Simulation summary

CdCN2 in R-3m
functional: DFT-PBEsol
direction-averaged lattice contribution to the thermal conductivity at 300 K: 6.314 W/(m K)
lattice thermal conductivity (κ_xx + κ_yy + κ_zz)/3 at 300 K with one isotope per element: 6.365 W/(m K)

zinc-blende BeS in F-43m
functional: DFT-PBEsol
direction-averaged lattice contribution to the thermal conductivity at 300 K: 184.9 W/(m K)
lattice thermal conductivity (κ_xx + κ_yy + κ_zz)/3 at 300 K with one isotope per element: 204.7 W/(m K)

LiScSe2 (lithium scandium selenide) in R-3m
functional: DFT (r2SCAN)
direction-averaged lattice contribution to the thermal conductivity at 300 K: 3.390 W/(m K)
κ_lat ⊥ c at 300 K: 4.358 W/(m K)
lattice thermal conductivity κ_L along c at 300 K: 1.455 W/(m K)
lattice thermal conductivity (κ_xx + κ_yy + κ_zz)/3 at 300 K with one isotope per element: 3.459 W/(m K)

γ-GeSi2N4, at 7.5 GPa
functional: PET-OMat-S (machine-learned potential)
direction-averaged lattice contribution to the thermal conductivity at 300 K: 91.50 W/(m K)
lattice thermal conductivity (κ_xx + κ_yy + κ_zz)/3 at 300 K with one isotope per element: 101.6 W/(m K)

Mg2SrAsP in P-3m1, 2 + 2 superlattice
functional: DFT (r2SCAN)
direction-averaged lattice contribution to the thermal conductivity at 300 K: 6.542 W/(m K)
κ_lat ⊥ c at 300 K: 7.277 W/(m K)
lattice thermal conductivity κ_L along c at 300 K: 5.071 W/(m K)
lattice thermal conductivity (κ_xx + κ_yy + κ_zz)/3 at 300 K with one isotope per element: 6.635 W/(m K)

PbSiO4 in P2/c
functional: PET-OMat-S (machine-learned potential)
direction-averaged lattice contribution to the thermal conductivity at 300 K: 8.229 W/(m K)
lattice thermal conductivity (κ_xx + κ_yy + κ_zz)/3 at 300 K with one isotope per element: 8.256 W/(m K)

Rh2ZnO4 spinel
functional: PET-MAD-S 1.6 (machine-learned potential)
direction-averaged lattice contribution to the thermal conductivity at 300 K: 42.58 W/(m K)
lattice thermal conductivity (κ_xx + κ_yy + κ_zz)/3 at 300 K with one isotope per element: 44.48 W/(m K)

Al2GaAs2Sb in I-4m2, at 1.5 GPa
functional: PET-OMat-S (machine-learned potential)
direction-averaged lattice contribution to the thermal conductivity at 300 K: 27.28 W/(m K)
κ_lat ⊥ c at 300 K: 30.27 W/(m K)
lattice thermal conductivity (κ_xx + κ_yy + κ_zz)/3 at 300 K with one isotope per element: 27.66 W/(m K)

Ge5SiN8 in F-43m, +0.75% biaxial strain in the (111) plane
functional: PET-OMat-S (machine-learned potential)
direction-averaged lattice contribution to the thermal conductivity at 300 K: 30.01 W/(m K)
κ_lat ⊥ c at 300 K: 29.58 W/(m K)
lattice thermal conductivity κ_L along c at 300 K: 30.87 W/(m K)
lattice thermal conductivity (κ_xx + κ_yy + κ_zz)/3 at 300 K with one isotope per element: 31.55 W/(m K)

ordered Mg0.75Zn0.25O in R-3m
functional: PET-OMAD-S (machine-learned potential)
direction-averaged lattice contribution to the thermal conductivity at 300 K: 10.63 W/(m K)
κ_lat ⊥ c at 300 K: 12.86 W/(m K)
lattice thermal conductivity κ_L along c at 300 K: 6.157 W/(m K)
lattice thermal conductivity (κ_xx + κ_yy + κ_zz)/3 at 300 K with one isotope per element: 11.03 W/(m K)

MgZn2O3 (magnesium zinc oxide) in P-4m2
functional: PET-OMAD-S (machine-learned potential)
direction-averaged lattice contribution to the thermal conductivity at 300 K: 26.03 W/(m K)
κ_lat ⊥ c at 300 K: 29.82 W/(m K)
lattice thermal conductivity κ_L along c at 300 K: 18.45 W/(m K)
lattice thermal conductivity (κ_xx + κ_yy + κ_zz)/3 at 300 K with one isotope per element: 27.86 W/(m K)

ordered Cd0.25Hg0.75Se in P-43m
functional: DFT (r2SCAN)
direction-averaged lattice contribution to the thermal conductivity at 300 K: 0.597 W/(m K)
lattice thermal conductivity (κ_xx + κ_yy + κ_zz)/3 at 300 K with one isotope per element: 0.598 W/(m K)